We ran PBEsol on the Sc-Rh-Zn compound ScRhZn4 (No. 216) (remark: doubtful) and found that its low-frequency dielectric constant is 57.
When MgTiIrGa (F-43m) is calculated with PBEsol (remark: doubtful), the low-frequency dielectric constant is 37.
We ran r2SCAN+D3(BJ) on SnNb2O6 (C2/c) and found that its low-frequency dielectric constant is 86.
We ran r²SCAN on SrAcAlO4 (strontium actinium aluminum oxide) (No. 107) and found that its low-frequency dielectric constant is 18.
When CaLa2HfO6 (calcium lanthanum hafnium oxide) (No. 146) is calculated with r²SCAN, the low-frequency dielectric constant is 21.
We ran PBEsol on Ga2HgS2Se2 (No. 5) (shear strain of +4.5% between the [100] and [010] directions) (remark: doubtful) and found that its low-frequency dielectric constant is 13.
When CsNa2RhCl6 (cesium sodium rhodium chloride) (No. 148) (under 4 GPa pressure) is calculated with PBEsol, the low-frequency dielectric constant is 5.
When Bi3O4Cl (No. 123) is calculated with LDA, the low-frequency dielectric constant is 33.
We ran r²SCAN on Ba2Se2S (No. 36) and found that its low-frequency dielectric constant is 15.
When Al3In2P4As (No. 44) is calculated with PBEsol, the low-frequency dielectric constant is 12.
When rhombohedral Ca3SiO5 (No. 160) (uniaxial ε_[0001] = +1%, ε⊥ = 0) is calculated with PBEsol, the low-frequency dielectric constant is 11.
When unstrained BaO2 (I4/mmm) is measured, the static permittivity is 10.7 (298 K, at 2 MHz). We ran r2SCAN+D3(BJ)-ATM on tetragonal BaO2 (I4/mmm) (+1.5% uniaxial strain along [001], other dimensions held) and found that its low-frequency dielectric constant is 14.
We ran r²SCAN on K2InBiCl6 (potassium indium bismuth chloride) (No. 146) (shear strain of +3.38% between the [11-20] and [0001] directions) and found that its low-frequency dielectric constant is 18.
When In2CdGeO6 (No. 148) is calculated with PBEsol (remark: doubtful), the low-frequency dielectric constant is 15.
When SrAl2O4 (strontium aluminum oxide) (No. 4) is calculated with r²SCAN, the low-frequency dielectric constant is 9.
We ran PBEsol on MgAs2O6 (P-31m) and found that its low-frequency dielectric constant is 10.
When Ga2MgGeN4 (No. 121) is calculated with PBEsol, the low-frequency dielectric constant is 10.
We ran PBEsol on Na2ScSbS4 (P2/m) and found that its low-frequency dielectric constant is 26.
Experiment gives La(Mg0.5Ti0.5)O3 (alloy, P21/c) a static permittivity of 27 (ceramic, at microwave frequency, sol-gel derived). When MgLa2TiO6 (magnesium lanthanum titanium oxide) (No. 12) is calculated with PBEsol, the low-frequency dielectric constant is 37.
When La3GaO6 (lanthanum gallium oxide) (No. 36) (under 12 GPa pressure) is calculated with r²SCAN, the low-frequency dielectric constant is 14.
When Y2AlGaW2O12 (P-3) is calculated with r²SCAN, the low-frequency dielectric constant is 17.
When In3Al4P7 (R3m) is calculated with r²SCAN, the low-frequency dielectric constant is 11.
When Y4N2Br3Cl3 (No. 8) is calculated with PBEsol, the low-frequency dielectric constant is 8.
When HgPbS2 (mercury lead sulfide) (No. 115) is calculated with N12 (remark: doubtful), the low-frequency dielectric constant is 17.